Simulation summary

r2SCAN meta-GGA gives Mg2SeS in R3m an ion-clamped dielectric constant (r²SCAN) of 4.01.
r2SCAN meta-GGA gives TaNb2HO3 in P4/mmm a K0 of 269 GPa.
r2SCAN+rVV10 predicts that CaO2 in I41/acd has a computed energy band gap of 3.50 eV.
HSE06 hybrid DFT predicts that Ba5Nb2O9 in P6_3/mmc has a mean atomic volume of 18.3 A^3/atom.
Boltzmann equation in r2SCAN predicts that YAl(BO3)2 in R-3 (temperature: 300, grain: 20) has a r2SCAN BTE lattice thermal conductivity at 300 K, averaged over x, y and z of 11.65 W/mK, a lowest principal lattice thermal conductivity at 300 K from the phonon Boltzmann equation with r2SCAN force constants of 9.88 W/mK, a highest-to-lowest directional ratio of lattice thermal conductivity κl at 300 K obtained by solving the BTE with r2SCAN force constants of 1.27, a r2SCAN BTE mode-averaged phonon linewidth normalized by frequency at 300 K of 1.33 %, a relative coherence contribution to the lattice thermal conductivity at 300 K (BTE, r2SCAN) of 3.21 % and an isotropically averaged lattice contribution to the thermal conductivity for a crystallite size of 20 nm at 300 K (DFT, r2SCAN) of 4.8 W/mK.
r2SCAN meta-GGA predicts that CsHgSbTe3 in P21/c has a shear modulus G of 9 GPa and a Young's modulus (Y) of 23 GPa.
linear response in r2SCAN gives AgGa3 in Pmm2 (spin-orbit: if heavy) a λep of 0.90.
r2SCAN+U predicts that RaNiO3 in Pnma has an E_f of -1.48 eV atom⁻¹.
PBEsol, with the gap widened to HSE06's predicts that PtSiS in P2_13 (carriers: both) has a high-frequency dielectric constant with the band gap corrected to the HSE06 value of 13.9 and a static dielectric constant ε0 with a scissor correction to the HSE06 gap of 18.6.
r2SCAN meta-GGA predicts that Pd3SnO8 in Pm has a mean atomic volume of 11.2 A^3/atom.
r2SCAN+rVV10 predicts that Pt2HfS6 in C2/m has a mass density of 6.77 g/cm³ and an atomisation energy per atom of 5.01 eV atom⁻¹.
r2SCAN meta-GGA gives ScOs2 in P6_3/mmc a shear modulus G of 64 GPa and a Young's modulus (Y) of 177 GPa.
r2SCAN meta-GGA gives molybdenum dinitride in P-6m2 a phononic thermal conductivity κph parallel to the crystallographic a axis at 300 K from the BTE at the r2SCAN level of 143.20 W/mK, a b-axis lattice thermal conductivity at 300 K from the Boltzmann transport equation with r2SCAN of 143.20 W/mK, a c-axis phonon thermal conductivity κph at T = 300 K (Boltzmann transport equation, r²SCAN meta-GGA) of 181.04 W/mK, a thermal-conductivity-weighted median phonon mean free path at 300 K from r2SCAN BTE calculations of 298.6 nm, a r2SCAN-BTE orientationally averaged lattice thermal conductivity at 300 K in the isotopically pure limit of 213.36 W/mK and a r2SCAN BTE 4ph share of heat-carrying phonon scattering at T = 300 K of 0.7 %.
r2SCAN meta-GGA predicts that NaYMg2Cd4Te8 in P-3m1 has an E_f of -0.92 eV atom⁻¹.
r2SCAN meta-GGA gives ordered CoFe2Te0.5Se2.5 in Pmm2 a max. atomic moment of 3.16 Bohr magnetons, a Js of 0.00 T and an energy by which FM order is favored over the best competing order of -221 meV per magnetic atom.
r2SCAN meta-GGA predicts that Cu2BeSiSe4 in I-42m has a phonon thermal conductivity κph in the direction where it is highest, from the Boltzmann equation with r2SCAN at 300 K of 8.59 W/mK.